B3N2P (Imm2, no. 44), -1.5% (100) biaxial strain by r²SCAN → strain energy 8.765 meV/atom, average of the two in-plane principal stresses (tension taken as positive) -11.99 GPa
ZrMnCoGe (F-43m, no. 216), -1.5% (001) biaxial strain by PBEsol → strain energy 6.905 meV/atom, average of the two in-plane principal stresses (tension taken as positive) -5.607 GPa
RbLiSnCl6 (P312, no. 149), -1.6% (0001) biaxial strain by r²SCAN → strain energy 1.410 meV/atom, average of the two in-plane principal stresses (tension taken as positive) -0.483 GPa
RbNa2H3 (Immm), +0.75% uniaxial strain along [001] by r²SCAN → strain energy 0.103 meV/atom, applied uniaxial stress (σ > 0 for tension) 0.235 GPa
Ruddlesden-Popper Ba2SnO4 (I4/mmm, no. 139), uniaxial strain ε = +0.5% along [001] by r²SCAN → strain energy 0.192 meV/atom, applied uniaxial stress (σ > 0 for tension) 0.786 GPa
chalcostibite CuSbS2 (Pnma), -1.6% uniaxial strain along [010] by MACE-MPA-0 (machine-learned potential) → strain energy 1.003 meV/atom, applied uniaxial stress (σ > 0 for tension) -0.942 GPa
rhombohedral KNbO3 (R3m, no. 160), -0.5% (10-10) biaxial strain by r²SCAN → strain energy 0.234 meV/atom, average of the two in-plane principal stresses (tension taken as positive) -0.609 GPa
In2Bi2Se5 (P-3m1), -4.5% biaxial strain in the (0001) plane, other dimensions held by LDA → strain energy 48.66 meV/atom, average of the two in-plane principal stresses (tension taken as positive) -7.185 GPa
Ca3AlO (Pm-3m, no. 221), uniaxial strain ε = +0.5% along [110] by PBEsol (remark: doubtful: the k-mesh, or the interpolation on it, may be too coarse) → strain energy 0.154 meV/atom, applied uniaxial stress (σ > 0 for tension) 0.455 GPa
NbMo2Si6 (C222), +1% biaxial strain in the (001) plane by SevenNet-0 (machine-learned potential) → strain energy 1.818 meV/atom, average of the two in-plane principal stresses (tension taken as positive) 2.066 GPa
ZrTiS6 (Pm), +5.4% shear strain between [010] and [001] by optB86b-vdW → strain energy 3.617 meV/atom, shear stress τ 1.053 GPa
SrAsH (P21/m, no. 11), +1.6% biaxial (010) strain at constant perpendicular cell length by rVV10+SOC → strain energy 2.838 meV/atom, average of the two in-plane principal stresses (tension taken as positive) 1.211 GPa
L10 AuCu (P4/mmm, no. 123), +2% axial strain along [110] at fixed cross-section by PET-OMat-S (machine-learned potential) → strain energy 3.214 meV/atom, applied uniaxial stress (σ > 0 for tension) 3.372 GPa
SnSi2Ge3 (Cm, no. 8), -2% (001) biaxial strain by PET-OMAD-S (machine-learned potential) → strain energy 6.788 meV/atom, average of the two in-plane principal stresses (tension taken as positive) -2.372 GPa
ordered InP0.5As0.5 (R3m, no. 160), +3% biaxial (0001) strain at constant perpendicular cell length by PET-OMat-S (machine-learned potential) → strain energy 18.73 meV/atom, average of the two in-plane principal stresses (tension taken as positive) 3.334 GPa
BeZnS2 (R3m, no. 160), -1.6% (0001) biaxial strain by r2SCAN-L → strain energy 5.472 meV/atom, average of the two in-plane principal stresses (tension taken as positive) -2.942 GPa